monoclinic Hf2V3Ga4 in P21/c | r²SCAN | saturation magnetic polarisation Js 0.075 T | spin polarization P at the Fermi energy -45 %
monoclinic Y3PtGa3 in C2/m | r²SCAN | Im ε_inter at ħω = 3 eV 9.2 | Im ε_inter at ħω = 5 eV 9.0
orthorhombic Y5ZrIr6 in Immm | r²SCAN | color coordinate L* 74 | CIELAB a* (+ red, − green) 8 | CIE b* 15 | C* 17
hexagonal Mg4IrPdGe2 in P-6m2 | r²SCAN | Ir-5d N(EF) per eV per Ir atom 0.24 | Pd-4d N(EF) per eV per Pd atom 0.11 | Ge-4s N(EF) per eV per Ge atom 0.034 | Ge-4p N(EF) per eV per Ge atom 0.27
trigonal RbSrInBr6 in P-31c | HSE06 | computed Eg 4.10 eV
cubic Au2ZrGa in Fm-3m | r²SCAN | ratio of absorption cross-section to particle volume for a small sphere suspended in water at wavelengths of 400 to 700 nm 18 μm²/μm³ | ratio of absorption cross-section to particle volume for a small sphere suspended in water at wavelengths of 700 to 1350 nm 3.2 μm²/μm³
monoclinic FeF4 in P21/c | r2SCAN+U+rVV10 | E_hull 27 meV atom⁻¹ | mass density 3.70 g/cm³
tetragonal La4BiSb2 in I-42d | r2SCAN+rVV10 | Drude plasma frequency 1.66 eV | root-mean-square Fermi velocity 1.78 ×10⁵ m/s | product of resistivity and mean free path 34.4 ×10⁻¹⁶ Ω m² | minimum plasma energy ħω_p 1.58 eV | highest plasma frequency ωp in any direction 1.82 eV | product of resistivity and electron mean free path along the most favourable axis 29.0 ×10⁻¹⁶ Ω m²
orthorhombic NbV6W in Amm2 | r²SCAN | E_form 0.01 eV/atom
orthorhombic ScCrSi in Pnma | r²SCAN | DOS at the Fermi level 0.33 per eV per atom
tetragonal CrPd5Au2 in I4/mmm | r²SCAN | minimum chromium–palladium bond distance d_min 2.79 Å | minimum palladium–gold bond distance d_min 2.79 Å | NN Pd–Pd separation 2.79 Å
NbFe9Al2 in P4/mmm | r²SCAN | E_form -0.06 eV/atom
monoclinic La3Y2Ir2 in C2/m | r²SCAN | DOS(EF) (with SOC) 0.82 per eV per atom | atomization energy per atom with SOC 5.21 eV/atom
monoclinic Sc2VC2 in C2/c | r²SCAN | E_form -0.65 eV/atom
monoclinic Cs2NiPuO6 in C2/m | r2SCAN+U | Pu atomic magnetic moment μ(Pu) 1.26 μB
rhombohedral PbEu2I6 in R-3m | r2SCAN+rVV10 | n(I 5p) per atom summed over filled states 5.3 | occupied I 5p band center relative to the valence band maximum -3.75 eV